trigonal Mg₅ZnTe₆ (P3̄1m, No. 162) was studied in LDA (VWN) (remark: doubtful: it includes the strain energy of another functional's geometry), where its energy of mixing from MgTe and ZnTe in the P63/mmc structure equals 15.49 meV/atom.